When indium oxyfluoride (InOF) (space group P2_1/c, monoclinic) (on the lattice of ScOF) is calculated with DFT (PBEsol) (remark: without LO-TO splitting), the top zone-centre optical mode is 743 1/cm.
When GeSSe (space group I2_12_12_1, orthorhombic) is calculated with DFT (PBEsol) (remark: without LO-TO splitting), the top zone-centre optical mode is 378 1/cm.
When TiAsH (space group F-43m, cubic) is calculated with hybrid DFT (HSE06) (remark: without LO-TO splitting), the top zone-centre optical mode is 329 1/cm.
We ran DFT (PBEsol) on ScAl2Ga2N5 (space group R3m, rhombohedral) (remark: without LO-TO splitting) and found that its top zone-centre optical mode is 777 1/cm.